Computed values

When cubic HfMnIrRh [F-43m] is calculated with GGA-PBEsol, the lowest ω_opt(Γ) (< 0 if imaginary) is 152.4 1/cm.